{"compound": "gas-phase reaction TiCl4 → TiCl3 + Cl", "method": "PBE0-D3(BJ)", "bond dissociation enthalpy at 298 K [kJ/mol]": 369.1, "reaction entropy at 298 K and 1 bar [J/(mol K)]": 148}
{"compound": "the gas-phase reaction HfCl3(hmds) → HfCl3 + hmds", "system": "hmds: bis(trimethylsilyl)amido", "method": "r2SCAN-D4//PBE0-D3(BJ)", "remark": "not checked against measurements", "bond dissociation enthalpy at 298 K [kJ/mol]": 454.1}
{"compound": "the gas-phase reaction Al(vinyl)3 → Al(vinyl)2 + vinyl", "method": "ωB97M(2)//PBE0-D3(BJ)", "remark": "not checked against measurements", "bond dissociation enthalpy at 298 K [kJ/mol]": 392.1}
{"compound": "gas-phase reaction AuMe(vtms) → AuMe + SiMe3(vinyl)", "system": "vtms: vinyltrimethylsilane", "method": "ωB97M-V//PBE0-D3(BJ)", "remark": "this method missed its lab check", "bond dissociation enthalpy at 298 K [kJ/mol]": 128.5, "Gibbs energy of reaction at 298 K and 1 bar [kJ/mol]": 83, "Gibbs energy of reaction at 500 K and 1 bar [kJ/mol]": 50, "Gibbs energy of reaction at 700 K and 1 bar [kJ/mol]": 18}
{"compound": "gas-phase reaction RhCl(cod) → Rh(cod) + Cl", "system": "cod: 1,5-cyclooctadiene", "method": "CCSD(T)//PBE0-D3(BJ)", "remark": "not checked against measurements", "bond dissociation enthalpy at 298 K [kJ/mol]": 402.1}
{"compound": "gas-phase reaction LaCp2Cl → LaCp2 + Cl", "method": "r2SCAN-D4//PBE0-D3(BJ)", "remark": "not checked against measurements", "bond dissociation enthalpy at 298 K [kJ/mol]": 518.2}
{"compound": "the gas-phase reaction Zr(NEt2)(OMe)3 → Zr(NEt2)(OMe)2 + OMe", "method": "PBE0-D3(BJ)", "remark": "not checked against measurements", "bond dissociation enthalpy at 298 K [kJ/mol]": 447.1, "reaction entropy at 298 K and 1 bar [J/(mol K)]": 175}
{"compound": "gas-phase reaction AlH2(OH) → AlH2 + OH", "method": "ωB97M-V//PBE0-D3(BJ)", "remark": "not checked against measurements", "bond dissociation enthalpy at 298 K [kJ/mol]": 547.3, "Gibbs energy of reaction at 298 K and 1 bar [kJ/mol]": 504, "Gibbs energy of reaction at 500 K and 1 bar [kJ/mol]": 475, "Gibbs energy of reaction at 700 K and 1 bar [kJ/mol]": 446}
{"compound": "gas-phase reaction Sb(NH2)3 → Sb(NH2)2 + NH2", "method": "ωB97M(2)//PBE0-D3(BJ)", "remark": "not checked against measurements", "bond dissociation enthalpy at 298 K [kJ/mol]": 295.8}
{"compound": "gas-phase reaction AsCl2Br → AsCl2 + Br", "method": "ωB97M-V//PBE0-D3(BJ)", "bond dissociation enthalpy at 298 K [kJ/mol]": 238.4, "Gibbs energy of reaction at 298 K and 1 bar [kJ/mol]": 200, "Gibbs energy of reaction at 500 K and 1 bar [kJ/mol]": 174, "Gibbs energy of reaction at 700 K and 1 bar [kJ/mol]": 148}
{"compound": "the gas-phase reaction GaH3(AsH3) → GaH3 + AsH3", "method": "PBE0-D3(BJ)", "remark": "this method missed its lab check", "bond dissociation enthalpy at 298 K [kJ/mol]": 43.3, "reaction entropy at 298 K and 1 bar [J/(mol K)]": 119}
{"compound": "gas-phase reaction PbH4 → PbH3 + H", "method": "r2SCAN-D4//PBE0-D3(BJ)", "bond dissociation enthalpy at 298 K [kJ/mol]": 267.9}
{"compound": "gas-phase reaction HfF4(PH3) → HfF4 + PH3", "method": "ωB97M-V//PBE0-D3(BJ)", "remark": "not checked against measurements", "bond dissociation enthalpy at 298 K [kJ/mol]": 39.3, "Gibbs energy of reaction at 298 K and 1 bar [kJ/mol]": 2, "Gibbs energy of reaction at 500 K and 1 bar [kJ/mol]": -24, "Gibbs energy of reaction at 700 K and 1 bar [kJ/mol]": -50}
{"compound": "gas-phase reaction Y(OiPr)3 → Y(OiPr)2 + OiPr", "method": "ωB97M(2)//PBE0-D3(BJ)", "remark": "not checked against measurements", "bond dissociation enthalpy at 298 K [kJ/mol]": 459.2}
{"compound": "gas-phase reaction AlBr3(OMe2) → AlBr3 + Me2O", "method": "r2SCAN-D4//PBE0-D3(BJ)", "remark": "this method missed its lab check", "bond dissociation enthalpy at 298 K [kJ/mol]": 126.0}
{"compound": "gas-phase reaction RhCp(CO)(OH2) → RhCp(CO) + H2O", "method": "CCSD(T)//PBE0-D3(BJ)", "remark": "not checked against measurements; a ground state's spin is unsure", "bond dissociation enthalpy at 298 K [kJ/mol]": 75.5}